First-principles data

Crystal, System, Method, Remark, Result
SiO2 on (001) silicon (model 2), Si atom (bonded to 1 O at 1.69 Å and 3 Si at 2.35 to 2.45 Å; 1.7 Å from the defect's centre; 2.6 Å into the Si from the interface) at a regular Si-Si bond with added S (charge 0; 1.6 Å into the Si from the interface) in a stack, HSE06 ΔSCF, "atoms' shifts narrowly missed their lab check; one small model of the interface; the passivant doesn't stay bonded at the defect; the named bond stays whole, and another breaks; the frozen core made Si's shifts 12% too large in test molecules", Si 2p core-level shift relative to the mean binding energy inside defect-free Si 1.04 eV
elemental silicon, "F_i-N_Si, charge 0, atom: Si with 1 N at 1.84 Å and 3 Si at 2.34 to 2.45 Å, 1.8 Å from the defect", r2SCAN ΔSCF, such values missed their lab check; one k-point can split like atoms by about 0.3 eV; the frozen core may make Si's shifts 10 to 20% too large, Si 2p core-level binding energy shift from the defect-free crystal 0.91 eV; initial-state term of ΔEB(Si 2p) (defective minus perfect crystal) 0.85 eV; core-hole screening component of the silicon 2p XPS chemical shift vs. the defect-free crystal 0.06 eV